{"compound": "SiO₂(101) (α-cristobalite, 4.9 single silanols/nm²)", "system": "band of the O-H stretch of weakly hydrogen-bonded OH bonded to Si (the lower in wavenumber of 2 such; 2 modes per cell) at the reacting site before the step O-HfCl3* + Me2NNH2 → O-HfCl2(NHNMe2)* + HCl (earlier: HfCl4 binds at O-H and loses Cl as HCl), 1.6 nm² cell", "method": "DFT-PBEsol", "mean length of the stretching bonds [Å]": 0.983}
{"compound": "hydroxylated (0001) surface of α-Al₂O₃ at a bridging OH coverage of 15.3 nm⁻²", "system": "band of the O-H stretch of OH bonded to two Al (one mode per cell) at the reacting site before the step O-SiMe3* + TiCl4 → O-TiCl3* + SiMe3Cl (earlier: SiMe3(NMe2) binds at O-H and loses NMe2 as HNMe2), 1.4 nm² cell", "method": "r2SCAN+rVV10", "mean length of the stretching bonds [Å]": 0.961, "Cartesian force constant between the bond's two atoms (along the bond) [eV/Å²]": 49.0}
{"compound": "NH₂/NH-terminated β-Si₃N₄(0001) (6.0 NH₂ nm⁻², 6.0 NH nm⁻²)", "system": "band of the Si-N stretch of NH2 bonded to Hf and Si (4 modes per cell) at the reacting site before the step N-HfCl(NH2)2* + NH3 → N-Hf(NH2)3* + HCl (earlier: HfCl4 binds at N-H and loses Cl as HCl, then NH3 replaces the grafted group's Cl with NH2, releasing HCl (twice)), 1.5 nm² cell", "method": "DFT-PBEsol", "mean length of the stretching bonds [Å]": 1.764}
{"compound": "amorphous InGaZnO4 with 6.9 OH per nm²", "system": "band of the symmetric Ga-O stretch of OH bonded to Ga and W (mixed with the bend of OH bonded to Ga and W; one mode per cell) at the reacting site after the step O-WF5* + H2O → O-WF4(OH)* + HF (earlier: WF6 binds at O-H and loses F as HF), 1.2 nm² cell", "method": "r2SCAN+rVV10", "remark": "one small patch, and a learned potential made the glass; the product may have lower forms", "mean length of the stretching bonds [Å]": 1.962, "Cartesian force constant between the bond's two atoms (along the bond) [eV/Å²]": 6.9, "share of the named motion in the band [%]": 42}